Calculated properties

We ran PBE+U on CsCuCrF6 in C2/c, #15 and found that its heat of formation is -2.70 eV per atom.